With HSE, we obtain for Mg on Hf's site next to N on O's site in monoclinic HfO2 (P21/c) (remark: the host may rearrange around Mg_Hf–N_O(+5); Mg_Hf–N_O(+5) may not be converged; Mg_Hf–N_O(+3) has rearranged away from the named sites) a (5+/3+) transition level above the valence band of 0.27 eV and a (5+/3+) transition level below the conduction band of 5.42 eV.
With r2SCAN+rVV10, we obtain for Bi₃TeS₂ (P3̄m1, No. 164) a calculated band-gap energy (incl. SOC) of 0.10 eV.
With r²SCAN, we obtain for the LuNi₂O₄ (100) surface (Fd3̄m, No. 227) (terminated by a half layer of Lu, with 2 O beneath) a vertical relaxation of surface lutetium (negative towards the centre of the slab) of -1.08 Å.
Calculations on a dilute solid solution of aluminum in ε-Fe₂N (P3̄1m, No. 162) with r²SCAN (remark: it replaces Fe) yield a solution energy E_sol at solute saturation of 2.35 eV and a solute-induced volume change of 2.4 Å³ per solute atom.
With HSE, we obtain for a substitutional sodium impurity at the aluminum site in wurtzite AlN a (1-/2-) double acceptor level above the valence band of 1.85 eV and a (1-/2-) double acceptor level below the conduction band of 3.75 eV.
Calculations on CrPSe3 (P21/m) with r2SCAN+rVV10 yield a calculated E_g (direct) of 0.59 eV.
Calculations on AlSbO₃ (R3̄, No. 148) with HSE yield a calculated band gap of the monolayer of 5.11 eV.
With DD-RSH-CAM, we obtain for Cl on O's site in SrSiO3 (P-1) (site 2i at 0.13 0.6 0.06) a (1+/1-) transition level above the valence band of 6.75 eV and a (1+/1-) transition level below the conduction band of 1.81 eV.